Simulation summary

rev-vdW-DF2 gives the band of the Hf-O stretch of OH bonded to Hf (mixed with the motion of the slab's own bonds; one mode per cell) at the reacting site after the step O-HfBr3* + H2O → O-HfBr2(OH)* + HBr (earlier: HfBr4 binds at O-H and loses Br as HBr) on α-cristobalite SiO2(101) with 4.9 single silanols per nm² (1.6 nm² cell) (remark: not checked against measurements; the product may have lower forms; less sure, as it couples to atoms that were held) an infrared intensity per cell for polarization perpendicular to the surface of 3.7 km/mol.